Simulation summary

According to HSE06, BaEu4La (P4/mmm) has an E_f of 0.05 eV atom⁻¹.